Calculated properties

At the r²SCAN level, Au₂MnAl (P4/mmm) shows a manganese electric field gradient (Vzz) of -1.75 ×10²¹ V/m², an EFG asymmetry parameter η at the Mn site of 0.00, a size of the Mn NMR quadrupolar coupling CQ of 14.0 MHz, a highest pure quadrupole resonance frequency of manganese of 4.20 MHz, an aluminum electric field gradient (Vzz) of 1.11 ×10²¹ V/m² and an EFG asymmetry parameter η at the Al site of 0.00.
According to r²SCAN, La₂Pd₄GeSi₃ (P4̄m2) has an average volume per atom of 19 Å^3/atom.